DFT results

5-coordinated surface site of ScF3 (100), ligand transfer F* + AlCl(CH3)2 → CH3* + AlFCl(CH3), which hands CH3 to a top Sc atom (originally bonded to 5 F; already with 1 CH3 in place of as many F), 1.62 nm² cell; rev-vdW-DF2//r²SCAN+rVV10 (remark: not checked against measurements; other bonds change too); reaction energy to the adsorbed products, referenced to the separated reactants, excluding desorption -0.25 eV
monoclinic HfO2 in P21/c, S on O's site next to W on Hf's site, charge +1, spin 1/2, on the O site with 4 Hf at a mean 2.20 Å, about C1 symmetry, nucleus: W with 6 O at 1.86 to 2.37 Å and 1 S at 2.27 Å, part of the defect and with the most spin; r²SCAN on HSE06 geometries; spin density integrated over the atom's Voronoi cell 0.719 electrons
Si atom dissolved interstitially in amorphous Ni55W45, relaxed from the largest voids, mean over sites; r2SCAN (remark: a learned potential made the glass); net Bader charge on Si at the saddle point of the lowest-barrier jump 0.20 e; volume assigned to silicon by Bader partitioning at the transition state of the lowest-activation-energy hop 11.4 Å3; Si magnetic moment at the saddle point of the easiest hop 0 μB; closest-atom distance from Si at the transition state of the lowest-barrier diffusion hop 2.17 Å
reaction Rh(EtCp)(CO)2(g) + 2 CH3OH(g) → Rh(s) + EtCpH(g) + 1/20 cyclo[C(CHCH3)CHCHCHCH](g) + 2 CO2(g) + 33/20 CH4(g), EtCpH: 1-ethylcyclopentadiene; ωB97M(2) with measured sublimation enthalpies (remark: the same calculation in ωB97M-V missed its lab check); Δ_rH(298 K) -1.84 eV
SiH3N(C(CH3)(NCH3))(CH3) adsorbed on a cobalt/silicon-terminated CoSi2(110) slab; detailed balance with unit sticking on r²SCAN+rVV10//rev-vdW-DF2 (remark: the same calculation in rev-vdW-DF2 missed its lab check on binding energies; some starts fell apart, so it may be short-lived); log10 of the desorption rate constant in s⁻¹ at 200 °C 7.6; log10 of the desorption rate constant in s⁻¹ at 300 °C 9.7; log10 of the desorption rate constant in s⁻¹ at 400 °C 11.2
ordered GeSe0.75S0.25 in P-1, no. 2, Au(i), an ordered alloy; DD-RSH-CAM; shortest Au–Ge separation, defect charge +1 2.39 Å
P-substituted AlN (P63mc, N-site dopant fraction 2.78%, dopant concentration 1.3×10²¹ cm⁻³), periodic array of neutral dopants, at the undoped r2SCAN lattice, no spin-orbit coupling; r2SCAN (remark: not checked against measurements); calculated band gap of the pristine host 4.882 eV; calculated occupied–unoccupied gap of the doped cell on the sampled k-grid 4.131 eV
zinc-blende GaP in F-43m, Cd on Ga's site next to a vacancy of Ga, in its lowest form at each charge; r2SCAN (remark: the pair may not be bound; not checked against measurements); lowest of the three principal elastic dipole components, charge -4, Fermi level pinned to the VBM (positive = lattice dilation) -1.8 eV; intermediate principal value of the elastic dipole tensor (positive = expansive) for charge state -4, Fermi level at the VBM -0.9 eV; P_max(q = -4, E_F = E_VBM), largest eigenvalue of the elastic dipole tensor (positive = expansion) -0.1 eV
SiMe3Cl adsorbed on Si(111), with one OH on each top Si atom, coverage 0.87 per nm², intact; rev-vdW-DF2//r²SCAN+rVV10 (remark: not checked against measurements; an idealized termination); E_slab+ads − E_slab − E_ads,free -0.40 eV
alpha-Al2O3 in R-3c, N on O's site next to Zn on Al's site, charge -1, spin 1/2, about C1 symmetry, nucleus: O with 3 Al at 1.81 to 1.91 Å and 1 Zn at 2.19 Å, 2.67 Å from the atom with the most spin; PBEsol on HSE06 geometries; ¹⁷O Fermi contact term -10.4 MHz; anisotropic ¹⁷O hyperfine coupling constant b (A∥ = a + 2b) -5.12 MHz; ¹⁷O C_Q 2.34 MHz; spin density integrated over the atom's Voronoi cell 0.030 electrons
reaction Ti(CH3)2* + H* → Ti(CH3)* + CH4* on Si/Ti-terminated C54-TiSi2(131) (axes a < b < c); r²SCAN+rVV10//rev-vdW-DF2 (remark: this method puts whole depositions too far uphill); ΔE of reaction with adsorbates at infinite separation 0.53 eV
amorphous Al2O3 film on amorphous SiO2, O atom (bonded to 3 Al at 1.78 to 1.88 Å; 2.5 Å from the defect's centre; 3.1 Å into the amorphous Al2O3 from the interface) at an O vacancy (charge 0; 3.7 Å into the amorphous Al2O3 from the interface) in a stack; PBEsol ΔSCF on HSE06 geometries (remark: atoms' shifts narrowly missed their lab check; one small model of the interface); oxygen 1s binding energy minus its average over the interior of the amorphous Al2O3 lacking the defect -0.42 eV; initial-state contribution to the O 1s core-level shift relative to the mean line position inside defect-free amorphous Al2O3 -0.11 eV; core-hole screening part of the oxygen 1s XPS peak shift from the mean position inside the defect-free amorphous Al2O3 layer -0.31 eV
amorphous indium gallium zinc oxide with an atomic ratio of In:Ga:Zn = 2:3:1, O atom (of a hydroxyl; neighbours Ga at 1.96 Å (which has 5 O), Ga at 2.09 Å (5 O), In at 2.19 Å (6 O); H at 0.989 Å; 0.99 Å from the defect) at interstitial H (charge +1; as a hydroxyl; nearest metals Ga at 2.6 Å, Ga at 2.6 Å, In at 2.7 Å, Zn at 2.8 Å and Ga at 2.8 Å); r²SCAN ΔSCF (remark: a learned potential made the glass; includes a lasting rearrangement of the glass; without the cell's charged background, about 0.2 eV higher per unit of positive charge); O 1s core-level binding energy shift relative to the O average in the defect-free film 1.25 eV
amorphous oxide of In and Zn in the atomic ratio 1:1, O atom (bonded to 4 In; 3.30 Å from the defect) at an O vacancy (charge 0; the missing O was bonded to 3 In and 1 Zn; nearest metals Zn at 1.6 Å, In at 2.0 Å, In at 2.0 Å, In at 2.9 Å and In at 3.1 Å); r2SCAN (remark: such values missed their lab check; a learned potential made the glass); nuclear quadrupole coupling constant C_Q of ¹⁷O -3.25 MHz; η_Q 0.88
layered hexagonal (held flat) AlN with Be on 8.33% of the cation sites and Zr on 8.33% of the cation sites, stress-free, one quasi-random Al40Be4Zr4N48 cell; LDA (remark: not checked against measurements); unit-cell parameter a 3.288 Å; c lattice parameter 4.195 Å
solution-phase reaction CH3C(O)OOH + Si(OH)3(Si(GeH3)2(SiH3)) → CH3COOH + Si(OH)3(OSi(GeH3)2(SiH3)) (solvent: water), undissociated molecules at 1 mol/L in pure water, no explicit solvent; PBE0-D3(BJ)/SMD//B3LYP-D4 (remark: checked against only a few measurements); reaction free energy at 25 °C -488.4 kJ/mol
Ge–Si bond-breaking reaction in the etching of SiGe by aqueous OH⁻ with N(CH3)4⁺, modeled by the Ge(SiH3)3-SiH3 cluster, 3 further explicit waters, etchant at 1 mol/L, its parts already together, direct path with no adduct; r²SCAN-D4/SMD//B3LYP-D4 (remark: this method missed its lab check; ωB97M-V's barriers for Ge and SiGe are far above those from measured etch rates); activation free energy at 25 °C (largest rise from the reactants or any earlier minimum) 119.9 kJ/mol; log10(k_Eyring/s⁻¹) per bond at 25 °C with 1 mol/L pre-associated etchant -8.2
reaction HCl* → Cl* + H* on Si-terminated IrSi(011) (axes b < a < c) precovered with 8.9 Cl per nm², 1.57 nm² cell; harmonic transition-state theory on optB88-vdW//rev-vdW-DF2 (remark: the same calculation in rev-vdW-DF2 missed its lab check on clean surfaces' barriers; any barrier to entering the layer is left out); log10 of the unblocked reaction probability per gas-surface encounter at 300 °C (no blocking by the layer) -3.2
alpha-gallium mononitride, Fe(Ga)-V(N), net spin 5 μB at charge +3 and 4 μB at charge +2, in a metastable form at charge +3; DD-r²SCAN (remark: such barriers missed their lab check, and real ones can be far lower); classical barrier for hole capture at charge state +2 (configuration-coordinate diagram) 0.06 eV; nonradiative hole capture barrier in the Marcus approximation, charge state +2 before capture 0.06 eV
β-Si3N4(10-10) with 4.5 NH2/nm² and 4.5 NH/nm², band of the scissor of NH2 bonded to Si (2 modes per cell) at the reacting site before the step N-H* + SiMe3(NMe2) → N-SiMe3* + HNMe2, 1.3 nm² cell; PBEsol (remark: not checked against measurements; rough, from few k-points); infrared intensity per cell, sum of the two in-plane polarizations 15 km/mol
free-standing (001) slab of polar orthorhombic (Pca21) ZrO2 with 2 cation layers, polar axis c, 1×2 cell, with 1 × (O²⁻ added on the positive face and O²⁻ taken off on the negative face) per 53 Å² cell, faces named by its polarization as cut; PBEsol on r²SCAN+rVV10 geometries (remark: not checked against measurements; the film left that phase as it relaxed, and what it became depends on the search; rough, as the bare film leaves this phase); (E − E_bare)/N for N charge pairs placed on the film's surfaces -1.301 eV
wurtzite AlN in P63mc, Hf on Al's site next to interstitial H, charge 0, Cs symmetry, local vibrational mode: the highest of 3, mainly a stretch of Hf-H; r2SCAN; harmonic frequency 1887 1/cm; harmonic wavenumber with deuterium substituted for the hydrogen atom of the defect 1345 1/cm
CuAl2 in I4/mcm, K migration by the vacancy mechanism, on Al's site, paired with a vacancy of Al; PBEsol on r²SCAN geometries (remark: the same calculation in r2SCAN missed its lab check); extrinsic diffusion activation energy (fixed vacancy concentration) 0.58 eV
red copper oxide in Pn-3m, no. 224, Ni(i), in the lowest form on its migration path; HSE06 (remark: a rival form or path lies close; not checked against measurements); relaxation volume ΔV_rel of the 0 charge state 5.8 Å3